{"compound": "a-InGaZnO (In:Ga:Zn = 1:3:6)", "system": "Ga atom (neighbours O at 1.85, 1.88 and 1.96 Å; H at 1.55 Å; nearest metal Zn at 2.75 Å; 1.55 Å from the defect) at an O vacancy holding two H (charge 0; as two H on metals; the missing O was bonded to 1 Ga and 3 Zn; nearest metals Zn at 2.0 Å, Zn at 2.1 Å, Ga at 2.6 Å, Zn at 2.8 Å and Zn at 3.3 Å)", "method": "DFT-r2SCAN", "remark": "not checked against measurements; a learned potential made the glass; with the core hole its sign may differ", "Ga 1s XPS binding energy shift (initial-state approximation) referenced to the mean of all Ga sites in the defect-free film [eV]": 0.65, "defect-induced initial-state shift in the Ga 1s binding energy of the same atom [eV]": 0.34}
{"compound": "amorphous InGaZnO4 of low density (5.53 g/cm³)", "system": "Ga atom (bonded to 4 O; 3.61 Å from the defect) at interstitial H (charge -1; as a hydroxyl; nearest metals Ga at 2.4 Å, Zn at 2.5 Å, Zn at 2.5 Å, Zn at 2.9 Å and Ga at 3.1 Å)", "method": "DFT-r2SCAN", "remark": "not checked against measurements; a learned potential made the glass; it may ionize in a larger cell; metals trap two of the electrons, and in HSE06 such forms are almost never as stable as charge +1; includes a lasting rearrangement of the glass; without the cell's charged background, about 0.2 eV higher per unit of positive charge; with the core hole its sign may differ", "Ga 1s XPS binding energy shift (initial-state approximation) referenced to the mean of all Ga sites in the defect-free film [eV]": 0.15, "defect-induced initial-state shift in the Ga 1s binding energy of the same atom [eV]": -0.31}
{"compound": "non-crystalline Ga-Zn oxide of metal composition Ga:Zn = 5:1", "system": "Ga atom (bonded to 5 O; 3.92 Å from the defect) at an O vacancy holding one H (charge -1; as H on metal; the missing O was bonded to 2 Ga and 1 Zn; nearest metals Ga at 1.2 Å, Ga at 1.8 Å, Zn at 2.5 Å, Ga at 3.3 Å and Ga at 3.3 Å)", "method": "DFT-r2SCAN", "remark": "not checked against measurements; a learned potential made the glass; metals trap two of the electrons, and in HSE06 such forms are almost never as stable as charge +1; without the cell's charged background, about 0.2 eV higher per unit of positive charge; with the core hole its sign may differ", "Ga 1s XPS binding energy shift (initial-state approximation) referenced to the mean of all Ga sites in the defect-free film [eV]": -0.12, "defect-induced initial-state shift in the Ga 1s binding energy of the same atom [eV]": -0.25}
{"compound": "a-InGaZnO (In:Ga:Zn = 2:2:1)", "system": "Ga atom (bonded to 5 O; 3.88 Å from the defect) at interstitial H (charge -1; as H on metal; nearest metals Zn at 1.8 Å, In at 1.8 Å, Ga at 2.5 Å, Ga at 3.1 Å and In at 3.2 Å)", "method": "DFT-r2SCAN", "remark": "not checked against measurements; a learned potential made the glass; usually not the lowest form at this charge; without the cell's charged background, about 0.2 eV higher per unit of positive charge; with the core hole its sign may differ", "Ga 1s XPS binding energy shift (initial-state approximation) referenced to the mean of all Ga sites in the defect-free film [eV]": -0.34, "defect-induced initial-state shift in the Ga 1s binding energy of the same atom [eV]": -0.12}
{"compound": "amorphous Ga2O3", "system": "Ga atom (neighbours O at 1.87, 1.89 and 1.90 Å; H at 1.53 Å; nearest metal Ga at 3.04 Å; 1.53 Å from the defect) at interstitial H (charge -1; as H on metal; nearest metals Ga at 1.5 Å, Ga at 3.0 Å, Ga at 3.1 Å, Ga at 3.1 Å and Ga at 3.2 Å)", "method": "DFT-r2SCAN", "remark": "not checked against measurements; a learned potential made the glass; usually not the lowest form at this charge; without the cell's charged background, about 0.2 eV higher per unit of positive charge; with the core hole its sign may differ", "Ga 1s XPS binding energy shift (initial-state approximation) referenced to the mean of all Ga sites in the defect-free film [eV]": -0.35, "defect-induced initial-state shift in the Ga 1s binding energy of the same atom [eV]": -0.42}
{"compound": "non-crystalline In-Ga oxide of metal composition In:Ga = 1:1", "system": "Ga atom (bonded to 5 O; 3.26 Å from the defect) at an O vacancy (charge 0; the missing O was bonded to 2 In and 1 Ga; nearest metals In at 1.8 Å, In at 2.3 Å, Ga at 3.0 Å, Ga at 3.1 Å and Ga at 3.3 Å)", "method": "DFT-r2SCAN", "remark": "not checked against measurements; a learned potential made the glass; with the core hole its sign may differ", "Ga 1s XPS binding energy shift (initial-state approximation) referenced to the mean of all Ga sites in the defect-free film [eV]": -0.05, "defect-induced initial-state shift in the Ga 1s binding energy of the same atom [eV]": 0.06}
{"compound": "a-InGaZnO (In:Ga:Zn = 1:1:2)", "system": "Ga atom (neighbours O at 1.85, 1.86 and 1.88 Å; H at 1.70 Å; nearest metal Ga at 3.14 Å; 1.7 Å from the defect) at an O vacancy holding one H (charge +1; as H on metal; the missing O was bonded to 2 Ga and 1 Zn; nearest metals Ga at 1.8 Å, Ga at 2.1 Å, Ga at 3.2 Å, Zn at 3.4 Å and Zn at 3.4 Å)", "method": "DFT-r2SCAN", "remark": "not checked against measurements; a learned potential made the glass; includes a lasting rearrangement of the glass; without the cell's charged background, about 0.2 eV higher per unit of positive charge; with the core hole its sign may differ", "Ga 1s XPS binding energy shift (initial-state approximation) referenced to the mean of all Ga sites in the defect-free film [eV]": 0.76, "defect-induced initial-state shift in the Ga 1s binding energy of the same atom [eV]": 0.56}
{"compound": "amorphous In-Ga oxide (In:Ga = 1:5)", "system": "Ga atom (bonded to 4 O; 3.29 Å from the defect) at interstitial H (charge -1; as H on metal; nearest metals Ga at 1.6 Å, Ga at 2.6 Å, Ga at 3.1 Å, Ga at 3.2 Å and Ga at 3.3 Å)", "method": "DFT-r2SCAN", "remark": "not checked against measurements; a learned potential made the glass; usually not the lowest form at this charge; without the cell's charged background, about 0.2 eV higher per unit of positive charge; with the core hole its sign may differ", "Ga 1s XPS binding energy shift (initial-state approximation) referenced to the mean of all Ga sites in the defect-free film [eV]": -0.30, "defect-induced initial-state shift in the Ga 1s binding energy of the same atom [eV]": -0.20}
{"compound": "a-InGaZnO (In:Ga:Zn = 1:3:2)", "system": "Ga atom (bonded to 4 O; 3.98 Å from the defect) at an O vacancy holding two H (charge +2; as one H on metal and a hydroxyl; the missing O was bonded to 2 Ga and 1 Zn; nearest metals Ga at 1.7 Å, Zn at 1.9 Å, Ga at 2.5 Å, Ga at 3.1 Å and In at 3.5 Å)", "method": "DFT-r2SCAN", "remark": "not checked against measurements; a learned potential made the glass; without the cell's charged background, about 0.2 eV higher per unit of positive charge; with the core hole its sign may differ", "Ga 1s XPS binding energy shift (initial-state approximation) referenced to the mean of all Ga sites in the defect-free film [eV]": 0.07, "defect-induced initial-state shift in the Ga 1s binding energy of the same atom [eV]": -0.11}
{"compound": "a-InGaZnO (In:Ga:Zn = 3:1:1)", "system": "Ga atom (neighbours O at 1.84, 1.86, 1.91, 1.99 and 2.13 Å; nearest metal Ga at 2.95 Å), defect-free, melt-quenched sample 1", "method": "DFT-r2SCAN", "remark": "not checked against measurements; a learned potential made the glass", "Ga 1s XPS binding energy shift (initial-state approximation) referenced to the mean of all Ga sites in the defect-free film [eV]": -0.19}
{"compound": "a-InGaZnO (In:Ga:Zn = 1:1:4)", "system": "Ga atom (bonded to 4 O; 3.16 Å from the defect) at an O vacancy holding one H (charge +1; as H on metal; the missing O was bonded to 2 Ga and 1 Zn; nearest metals Zn at 1.9 Å, Ga at 1.9 Å, Ga at 1.9 Å, Ga at 3.2 Å and Ga at 3.4 Å)", "method": "DFT-r2SCAN", "remark": "not checked against measurements; a learned potential made the glass; without the cell's charged background, about 0.2 eV higher per unit of positive charge; with the core hole its sign may differ", "Ga 1s XPS binding energy shift (initial-state approximation) referenced to the mean of all Ga sites in the defect-free film [eV]": 0.12, "defect-induced initial-state shift in the Ga 1s binding energy of the same atom [eV]": 0.31}
{"compound": "a-InGaZnO (In:Ga:Zn = 4:2:3)", "system": "Ga atom (bonded to 4 O; 3.24 Å from the defect) at an O vacancy (charge +2; the missing O was bonded to 1 In, 1 Ga and 2 Zn; nearest metals Zn at 2.3 Å, Zn at 2.3 Å, Ga at 2.9 Å, Ga at 3.2 Å and In at 3.7 Å)", "method": "DFT-r2SCAN", "remark": "not checked against measurements; a learned potential made the glass; includes a lasting rearrangement of the glass; without the cell's charged background, about 0.2 eV higher per unit of positive charge; with the core hole its sign may differ", "Ga 1s XPS binding energy shift (initial-state approximation) referenced to the mean of all Ga sites in the defect-free film [eV]": 0.37, "defect-induced initial-state shift in the Ga 1s binding energy of the same atom [eV]": 0.07}
{"compound": "a-InGaZnO (In:Ga:Zn = 3:1:2)", "system": "Ga atom (bonded to 4 O; 3.05 Å from the defect) at interstitial H (charge -1; as H on metal; nearest metals In at 1.7 Å, Ga at 1.9 Å, Zn at 2.9 Å, Ga at 3.0 Å and Ga at 3.2 Å)", "method": "DFT-r2SCAN", "remark": "not checked against measurements; a learned potential made the glass; usually not the lowest form at this charge; without the cell's charged background, about 0.2 eV higher per unit of positive charge; with the core hole its sign may differ", "Ga 1s XPS binding energy shift (initial-state approximation) referenced to the mean of all Ga sites in the defect-free film [eV]": -0.02, "defect-induced initial-state shift in the Ga 1s binding energy of the same atom [eV]": -0.33}
{"compound": "amorphous In-Ga-Zn oxide (In:Ga:Zn = 2:3:1)", "system": "Ga atom (bonded to 5 O; to 4 O without the defect; 3.61 Å from the defect) at interstitial H (charge +1; as a hydroxyl; nearest metals Ga at 2.4 Å, Ga at 2.5 Å, Ga at 2.8 Å, Ga at 2.8 Å and In at 3.2 Å)", "method": "DFT-r2SCAN", "remark": "not checked against measurements; a learned potential made the glass; without the cell's charged background, about 0.2 eV higher per unit of positive charge; with the core hole its sign may differ", "Ga 1s XPS binding energy shift (initial-state approximation) referenced to the mean of all Ga sites in the defect-free film [eV]": 0.17, "defect-induced initial-state shift in the Ga 1s binding energy of the same atom [eV]": 0.04}
{"compound": "a-InGaZnO (In:Ga:Zn = 1:2:1)", "system": "Ga atom (bonded to 5 O; 3.67 Å from the defect) at an O vacancy holding two H (charge 0; as two H on metals; the missing O was bonded to 3 In; nearest metals In at 2.1 Å, In at 2.1 Å, In at 2.1 Å, Ga at 3.2 Å and Zn at 3.7 Å)", "method": "DFT-r2SCAN", "remark": "not checked against measurements; a learned potential made the glass; with the core hole its sign may differ", "Ga 1s XPS binding energy shift (initial-state approximation) referenced to the mean of all Ga sites in the defect-free film [eV]": 0.26, "defect-induced initial-state shift in the Ga 1s binding energy of the same atom [eV]": 0.02}
{"compound": "non-crystalline Ga-Zn oxide of metal composition Ga:Zn = 2:1", "system": "Ga atom (bonded to 5 O; 3.18 Å from the defect) at an O vacancy (charge 0; the missing O was bonded to 2 Ga and 1 Zn; nearest metals Ga at 1.5 Å, Ga at 1.7 Å, Zn at 2.2 Å, Ga at 3.2 Å and Ga at 3.3 Å)", "method": "DFT-r2SCAN", "remark": "not checked against measurements; a learned potential made the glass; with the core hole its sign may differ", "Ga 1s XPS binding energy shift (initial-state approximation) referenced to the mean of all Ga sites in the defect-free film [eV]": -0.57, "defect-induced initial-state shift in the Ga 1s binding energy of the same atom [eV]": -0.12}